Computed values

| Formula | Symmetry | Functional | Remark | Result |
|---|---|---|---|---|
| Cu₂HgS₂Se₂Si | C2 | r²SCAN+rVV10 | the crystal is unstable | energy liberated on incorporation of O₂ 9.15 eV per molecule |
| CaTh3N4 | Pm-3m | r²SCAN+rVV10 | - | net magnetization 0.0 μB per atom |
| CaLa₂Se₄(213) surface | I4̄2d | r²SCAN | - | γ_surf 0.6 J m-2 |
| Bi₂CoMnO₆ | C2/c | r²SCAN+U | - | K_0 131 GPa |
| HfBe5 | P6/mmm | r²SCAN | - | average volume per atom 10 Å^3/atom |
| Mn₃SiW₂ | P6₃/mmc | r²SCAN | - | μ_0M (r2SCAN) 0.00 T |
| Ti5GeSi2 | I4/mcm | r²SCAN | - | largest local moment 0.44 μB; magnetisation μ_0M 0.00 T; magnitude of the spin polarisation P at the Fermi energy 0.00 %; energy change from FM to the most stable non-FM ordering -17 meV per magnetic atom |
| LiSrSb | Pnma | HSE06 | - | calculated bandgap 1.2 eV |